Computed values

Formula, Space group, System, Functional, Formation energy E_f of the defect with charge +2 for a Fermi level at the top of the valence band [eV], Formation energy E_f of the defect with charge +1 for a Fermi level at the top of the valence band [eV], Formation energy E_f of the defect with charge 0 for a Fermi level at the top of the valence band [eV], Formation energy E_f of the defect with charge -1 for a Fermi level at the top of the valence band [eV], Formation energy E_f of the defect with charge -2 for a Fermi level at the top of the valence band [eV]
Cu2BeSiTe4, I-42m, "Si on Be's site, in the growth that favours it most", r²SCAN+rVV10 with HSE06 band edges, 0.96, 1.14, 1.43, 2.36, 3.62